At the GAM level, a neutral Ga vacancy defect (VGa) (site 3 of 5) in Ga5AlAs2Sb4 in Pmm2, orthorhombic (24-atom simulation cell, with respect to the elemental phases) shows an E_f of 2.3 eV.